DFT results

K2Mo2O7 (Cmce)
functional: DFT-r2SCAN
net magnetic moment: 0.00 μB per atom

(011)-oriented AlRhF6 surface (P21/c)
functional: the study of adsorption in HSE06+D4 (starting from r2SCAN's structures)
adsorption energy of CO by HSE06+D4: -2.53 eV

MgCd2Te3 (Cmc21), carriers: holes
functional: DFT-HSE06
hole mass in HSE06, in the lightest direction: 0.64 mₑ
hole mass in HSE06, in the heaviest direction: 1.01 mₑ
assured density-of-states mass of the holes in HSE06: 0.69 mₑ
complexity factor of the holes in HSE06: 0.9
assured complexity factor of the holes in HSE06: 0.9
least vertical distance from the holes' band to the next, near its edge, in HSE06: 0.04 eV

Sc2Co3Al9 (C2/c), (001) surface, no spin
functional: DFT-r2SCAN
surface energy: 1.93 J/m²

RbLiSi10O21 (P2/c)
functional: r2SCAN+rVV10
formation energy: -2.95 eV per atom

YGaTe (P4/nmm)
functional: r2SCAN+rVV10
volume: 25.7 Å³ per atom

V2MoO7 (P213)
functional: r2SCAN+U
largest atomic moment: 1.39 μB
magnetisation: 0.14 T
lead of parallel spins over the best other order: 7 meV per magnetic atom

LiIr4Bi12 (Im-3)
functional: r2SCAN+rVV10
shear modulus: 42 GPa
Young's modulus: 109 GPa

BaHgTe2 (Pa-3)
functional: DFT-HSE06
computed band gap: 2.88 eV

In5Al3Te12 (P1)
functional: r2SCAN+rVV10
net magnetic moment: 0.00 μB per atom

(100)-oriented NaCl-type scandium(II) oxide surface
functional: DFT-PBEsol
work function: 2.12 eV

Rb2UBr6 (P21/c)
functional: r2SCAN+U
volume: 38.9 Å³ per atom